Calculated properties

crystal & symmetry & functional & volume-normalized absorption cross section of a small nanosphere in water (400–700 nm) [μm²/μm³] & volume-normalized absorption cross section of a small nanosphere in water (700–1350 nm) [μm²/μm³] \\
\hline
CaRh$_{3}$Si$_{7}$ & R-3c, rhombohedral & DFT-r2SCAN & 8.9 & 3.6 \\
Ti$_{4}$SiAsN$_{2}$ & P-6m2, hexagonal & DFT-r2SCAN & 15 & 5.0 \\
Sc3AlO & Pm-3m & DFT-r2SCAN & 16 & 3.8 \\
FePdP$_{6}$ & C2/m, monoclinic & DFT-r2SCAN & 6.3 & 1.2 \\
ScCu$_{4}$Zn$_{2}$Al & R-3m, rhombohedral & DFT-r2SCAN & 17 & 5.4 \\
MgNiIr$_{2}$B & P4/mmm, tetragonal & DFT-r2SCAN & 14 & 4.8 \\
Ta$_{5}$Ge$_{3}$ & I4/mcm, tetragonal & DFT-r2SCAN & 11 & 4.5 \\
TiAuZn$_{4}$ & P6/mmm, hexagonal & DFT-r2SCAN & 14 & 5.6 \\
La$_{2}$Rh$_{3}$SnGe$_{4}$ & P-4m2, tetragonal & DFT-r2SCAN & 17 & 6.6 \\
AgSb$_{5}$ & Cmmm, orthorhombic & r²SCAN+rVV10 & 6.6 & 2.0 \\
Y$_{3}$RhAu$_{2}$In$_{3}$ & P-62m, hexagonal & DFT-r2SCAN & 15 & 7.0 \\
MgGa$_{2}$Ge$_{2}$ & P-3m1, trigonal & DFT-r2SCAN & 6.8 & 3.8 \\
BaCu$_{6}$P$_{2}$ & P4/mmm, tetragonal & DFT-r2SCAN & 20 & 9.3 \\
LaMg$_{3}$Ir$_{2}$ & C2/m, monoclinic & DFT-r2SCAN & 16 & 4.8 \\
LaPt$_{2}$Au$_{10}$ & Fmmm, orthorhombic & DFT-r2SCAN & 18 & 4.9 \\
YMg$_{3}$Au$_{2}$ & Pmc2$_{1}$, orthorhombic & DFT-r2SCAN & 18 & 4.1 \\